Computed values

Within r2SCAN+rVV10, Bi(OtBu)3 adsorbed on α-cristobalite SiO2(101) with 4.9 single silanols per nm² (molecular adsorption, coverage 0.61 nm⁻²) is found to have a shortest hydrogen bond donated by surface O-H groups, H···O distance of 1.63 Å, a largest change in Bi-O bond length on adsorption of 0.074 Å and a largest change in C-O bond length on adsorption of 0.022 Å. Within PBEsol (partly with r2SCAN force constants) + T-matrix and Boltzmann transport, an As(Zn) center in rhombohedral ZnInGaO₄ in R3m, No. 160 (ordered structure, +3 charge state, defect concentration 1×10²⁰ cm⁻³, electron-phonon scattering neglected) (remark: the same calculation in r2SCAN missed its lab check on dopants that give free carriers; the defect's scattering is probably a little low; the real, disordered material conducts heat much less well) is found to have an average phonon-defect scattering rate at 0.5 THz due to force-constant changes only of 0.12 ns⁻¹, an average phonon-defect scattering rate at 1 THz due to force-constant changes only of 2.1 ns⁻¹, an average phonon-defect scattering rate at 1.5 THz due to force-constant changes only of 15 ns⁻¹, an average phonon-defect scattering rate at 2 THz due to force-constant changes only of 95 ns⁻¹, an average phonon-defect scattering rate at 3 THz due to force-constant changes only of 85 ns⁻¹ and an average phonon-defect scattering rate at 4 THz due to force-constant changes only of 110 ns⁻¹. Ag_5 on H-terminated Si(100)-(2×1), one H per dimer atom (lowest-energy structure found, unreacted with the surface) was studied in DFT-PBEsol (remark: the same calculation in r2SCAN+rVV10 missed its lab check), where its Eb/n relative to isolated adatoms (positive = attractive) equals 0.52 eV, its formation energy per atom with respect to bulk metal equals 1.06 eV, its binding energy per atom relative to free atoms (positive = bound) equals 2.02 eV and its energy required to break up into separate 3- and 2-atom clusters on the surface equals 1.13 eV. The (Hᵢ–N(O)) defect complex in monoclinic HfO₂ in P2₁/c, No. 14 (energetically preferred configuration in each charge state) was studied in DD-r2SCAN (remark: not checked against measurements), where its Ω_rel for q = +2 with EF at the valence-band maximum equals 2.2 Å³, its Ω_rel for q = +2 with EF at the conduction-band minimum equals 4.7 Å³, its strain derivative of the defect formation energy, dE_f/dε, for biaxial tension in the (001) plane, q = +2, EF at the VBM equals -37 meV/% and its dE^f/dε under [100] uniaxial tension, charge state +2, EF = EV equals 32 meV/%.